Calculations on a 2D sheet of GaSbSe2Te with PET-OMat-S+D3(BJ) (machine-learned potential) (remark: without LO-TO splitting) yield a highest zone-center phonon frequency of 219 cm-1.
Calculations on Ga2AlNAs2 (Pm) with MACE-MPA-0 (machine-learned potential) yield a shear modulus (Hill average) of 32.59 GPa, a Young's modulus (Hill average) of 84.83 GPa, a Poisson's ratio (Hill average) of 0.301, a Vickers hardness (empirical estimate) of 4.921 GPa, a longitudinal speed of sound in a polycrystal of 4.858 km/s and a transverse speed of sound in a polycrystal of 2.590 km/s.